DFT results

compound & space group & theory & harmonic mean of the directional hole effective masses [mₑ] \\
\hline
ZrHf2S2Se4 & P3m1 & vdW-DF & 0.295 \\
monoclinic Pb3Ge3S2Se2Te2 & Cm, No. 8 & r²SCAN & 0.312 \\